We ran PBEsol on HSE06 geometries on Al on Y's site next to Si on Y's site in cubic Y2O3 (Ia-3) (charge 0, spin 1/2, on the Y site with 6 O at a mean 2.28 Å and the Y site with 6 O at a mean 2.28 Å, about C1 symmetry, nucleus: Y with 6 O at 2.20 to 2.72 Å, with the most spin) (remark: this charge is never the stable one) and found that its site spin magnetisation (Voronoi-cell integration) is 0.216 electrons. We ran r2SCAN+rVV10 on the ligand transfer F* + AlCl(CH3)2 → Cl* + AlF(CH3)2, which hands Cl to a top La atom (originally bonded to 9 F; already with 2 Cl in place of as many F) on LaF$_3$(0001) surface (simulation cell with a 1.33 nm² cross-section parallel to the surface) (remark: not checked against measurements) and found that its most strongly bound state energy found, relative to the isolated reactants is -2.45 eV and its reaction energy from the most stable bound state found to the separated products is 2.12 eV.